DFT results

| compound | symmetry | method | result |
|---|---|---|---|
| C$_8$H$_{16}$Au$_2$N$_8$Ni | C2/m, #12 | r²SCAN+rVV10 | effective density of valence states at 300 K 5.9e+20 per cm³; distance to the next valence band of its spin 0.42 eV; distance to the valence top of the other spin 0.72 eV |
| Sr$_4$NiAu | C2/c, #15 | DFT (r2SCAN) | states at the Fermi level 0.62 per eV per atom |